According to r2SCAN+SOC, MnRh<sub>3</sub> (Pm-3m, cubic) has an orbital moments (spins along c, Mn) of 0.020 μB, an orbital moments (spins along c, Rh) of -0.008 μB, an orbital moments (spins along [110], Mn) of 0.023 μB and an orbital moments (spins along [110], Rh) of 0.000 μB.